{"formula": "C6H9ClN2O6P2", "sg": "#2", "xc": "r2SCAN+rVV10", "nearest neighbours (H–O) [Å]": 1.01, "nearest neighbours (H–N) [Å]": 1.02, "nearest neighbours (C–H) [Å]": 1.08, "nearest neighbours (C–N) [Å]": 1.34, "nearest neighbours (P–O) [Å]": 1.50, "nearest neighbours (C–Cl) [Å]": 1.70}
{"formula": "ScHfRhIr", "sg": "#216", "xc": "r2SCAN meta-GGA", "absorption of a small sphere in water (400 to 700 nm) [μm²/μm³]": 19, "absorption of a small sphere in water (700 to 1350 nm) [μm²/μm³]": 7.0}